Computed values

compound & space group & method & result \\
\hline
TaPt3 & Pmmn, orthorhombic & DFT-r2SCAN & G 97 GPa; elastic modulus (E) 260 GPa \\
AgPtO2 & P2/m, monoclinic & DFT-r2SCAN & enthalpy of formation -0.5 eV per atom \\